First-principles data

At the DFT (r2SCAN) level, Cu4CaP2 (P21/c) shows a shear elastic modulus of 42 GPa and a Young modulus of 111 GPa.
According to r2SCAN+rVV10, rocksalt ScN has a shear elastic modulus of 172 GPa and a Young modulus of 408 GPa.
At the DFT (r2SCAN) level, AlPt2Cr2Ge (P-6m2) shows a shear elastic modulus of 63 GPa and a Young modulus of 166 GPa.
According to DFT (PBEsol), LaIr2As2 (P4/nmm) has a shear elastic modulus of 64 GPa and a Young modulus of 171 GPa.
According to DFT (r2SCAN), Ga5Gd3O12 garnet has a shear elastic modulus of 87 GPa and a Young modulus of 223 GPa. In experiments on it, the shear modulus is 88.25 GPa (garnet, single crystal, 298 K, Hill average of single-crystal constants, adiabatic, ultrasonic pulse) and the Young's modulus is 226.2 GPa (garnet, 298 K, Hill average of single-crystal stiffnesses).
According to DFT (PBEsol), Ta4N5 (I4/m) has a shear elastic modulus of 186 GPa and a Young modulus of 467 GPa.
At the DFT (PBEsol) level, Ga3AuY2 (P3m1) shows a shear elastic modulus of 55 GPa and a Young modulus of 136 GPa.
According to r2SCAN+rVV10, CuSr2GeSi2 (Fmmm) has a shear elastic modulus of 53 GPa and a Young modulus of 125 GPa.
At the r2SCAN+U level, FeMn2O5 (Cmcm) shows a shear elastic modulus of 68 GPa and a Young modulus of 180 GPa.
At the r2SCAN+rVV10 level, KCl shows a shear elastic modulus of 11 GPa and a Young modulus of 28 GPa. Measurements on it find a shear modulus of 9.3 GPa and a Young's modulus of 25 GPa (cubic, 293 K, polycrystalline average calculated from single-crystal elastic data).
According to DFT (r2SCAN), Y3SiO (Pnma) has a shear elastic modulus of 56 GPa and a Young modulus of 139 GPa.
According to r2SCAN+rVV10, Bi-V has a shear elastic modulus of 17 GPa and a Young modulus of 47 GPa. In the lab, Bi (rhombohedral, R-3m) shows a shear modulus of 12.4 GPa and a Young's modulus of 32 GPa.
At the DFT (r2SCAN) level, 2H delafossite AlAuO2 shows a shear elastic modulus of 78 GPa and a Young modulus of 205 GPa.
According to DFT (r2SCAN), RuAs4 (C2/m) has a shear elastic modulus of 76 GPa and a Young modulus of 188 GPa.
At the r2SCAN+rVV10 level, Hg3MgSe4 (P-43m) shows a shear elastic modulus of 13 GPa and a Young modulus of 37 GPa.
At the r2SCAN+rVV10 level, HfPdCuIn (F-43m) shows a shear elastic modulus of 45 GPa and a Young modulus of 124 GPa.